Simulation summary

Formula	Case	Functional	Remark	Result
amorphous multicomponent oxide with In, Ga and Zn cations in a mole ratio of 1:1:4	Zn atom (bonded to 4 O; 3.42 Å from the defect) at an O vacancy holding one H (charge +1; as H on metal; the missing O was bonded to 1 In, 1 Ga and 2 Zn; nearest metals Ga at 1.9 Å, Zn at 2.0 Å, In at 2.5 Å, Zn at 2.6 Å and Zn at 3.3 Å)	r²SCAN	such values missed their lab check; a learned potential made the glass	QCC C_Q for Zn-67 -19.8 MHz; EFG tensor asymmetry 0.64
amorphous InZnO_x (In/Zn = 1/5)	Zn atom (bonded to 4 O at 1.92 to 2.13 Å), non-defective cell, melt-quench realization 1	r²SCAN with semicore states	such values missed their lab check; a learned potential made the glass	QCC C_Q for Zn-67 31.0 MHz
amorphous GaZnO_x (Ga/Zn = 1/1)	Zn atom (bonded to 4 O; 3.38 Å from the defect) at an O vacancy (charge +2; the missing O was bonded to 2 Ga and 1 Zn; nearest metals Ga at 1.9 Å, Ga at 2.0 Å, Zn at 2.2 Å, Zn at 3.1 Å and Ga at 3.2 Å)	r²SCAN	such values missed their lab check; a learned potential made the glass	QCC C_Q for Zn-67 -17.6 MHz; EFG tensor asymmetry 0.65
amorphous InZnO_x (In/Zn = 2/1)	Zn atom (neighbours O at 1.92, 1.99 and 2.07 Å; H at 1.61 Å; nearest metal Zn at 2.74 Å; 1.61 Å from the defect) at interstitial H (charge -1; as H on metal; nearest metals Zn at 1.6 Å, Zn at 1.7 Å, In at 3.0 Å, Zn at 3.3 Å and In at 3.4 Å)	r²SCAN	such values missed their lab check; a learned potential made the glass; usually not the lowest form at this charge	QCC C_Q for Zn-67 -22.6 MHz; EFG tensor asymmetry 0.51
amorphous GaZnO_x (Ga/Zn = 1/5)	Zn atom (bonded to 3 O; to 4 O without the defect; 2.41 Å from the defect) at an O vacancy holding two H (charge +2; as one H on metal and a hydroxyl; the missing O was bonded to 2 Ga and 1 Zn; nearest metals Ga at 1.4 Å, Zn at 1.9 Å, Ga at 2.3 Å, Zn at 3.6 Å and Zn at 3.6 Å)	HSE06 on r²SCAN geometries	such values missed their lab check; a learned potential made the glass; includes a lasting rearrangement of the glass	QCC C_Q for Zn-67 52.2 MHz
low-density a-InGaZnO4 (ρ = 5.24 g/cm³)	Zn atom (bonded to 4 O; 3.78 Å from the defect) at an O vacancy holding two H (charge +2; as one H on metal and a hydroxyl; the missing O was bonded to 2 Ga and 2 Zn; nearest metals Ga at 1.8 Å, Ga at 1.9 Å, Zn at 2.6 Å, Zn at 3.4 Å and Zn at 3.6 Å)	LAK on r²SCAN geometries	such values missed their lab check; a learned potential made the glass; includes a lasting rearrangement of the glass	QCC C_Q for Zn-67 20.9 MHz
amorphous multicomponent oxide with In, Ga and Zn cations in a mole ratio of 1:1:2	Zn atom (bonded to 4 O at 1.93 to 2.04 Å) (the higher in coupling of 2 such), non-defective cell, melt-quench realization 4	r²SCAN with semicore states	such values missed their lab check; a learned potential made the glass	QCC C_Q for Zn-67 14.8 MHz
amorphous In-Ga-Zn oxide (In:Ga:Zn = 1:3:2)	Zn atom (bonded to 4 O; 3.42 Å from the defect) at interstitial H (charge -1; as H on metal; nearest metals Zn at 1.8 Å, In at 1.9 Å, Ga at 2.7 Å, In at 3.2 Å and Ga at 3.2 Å)	HSE06 on r²SCAN geometries	such values missed their lab check; a learned potential made the glass; usually not the lowest form at this charge	QCC C_Q for Zn-67 -23.9 MHz
amorphous In-Ga-Zn oxide (In:Ga:Zn = 5:1:6)	Zn atom (bonded to 4 O at 1.93 to 2.25 Å), defect-free, quenched sample 2	r²SCAN with semicore states	such values missed their lab check; a learned potential made the glass	QCC C_Q for Zn-67 27.1 MHz
amorphous InZnO_x (In/Zn = 1/3)	Zn atom (bonded to 5 O at 2.00 to 2.17 Å), non-defective cell, melt-quench realization 3	r²SCAN with semicore states	such values missed their lab check; a learned potential made the glass	QCC C_Q for Zn-67 -4.4 MHz
amorphous multicomponent oxide with In, Ga and Zn cations in a mole ratio of 2:1:2	Zn atom (bonded to 4 O at 1.93 to 1.97 Å), non-defective cell, melt-quench realization 3	HSE06 on r²SCAN geometries	such values missed their lab check; a learned potential made the glass	QCC C_Q for Zn-67 16.9 MHz
amorphous multicomponent oxide with In, Ga and Zn cations in a mole ratio of 1:3:6	Zn atom (bonded to 5 O; 3.72 Å from the defect) at an O vacancy holding two H (charge 0; as two H on metals; the missing O was bonded to 1 Ga and 3 Zn; nearest metals Ga at 1.9 Å, Zn at 2.0 Å, Zn at 2.0 Å, Zn at 2.3 Å and Ga at 3.4 Å)	r²SCAN	such values missed their lab check; a learned potential made the glass	QCC C_Q for Zn-67 11.7 MHz; EFG tensor asymmetry 0.64